compound; system; functional; remark; Hirshfeld charge on the Co in the first product [e]
gas-phase abstraction Co(tmeda)Cl2 + O → Co(CH3N(CH2)CH2CH2N(CH3)CH3)Cl2 + OH; tmeda: tetramethylethylenediamine; ωB97X-D3(BJ); spin-contaminated; 0.19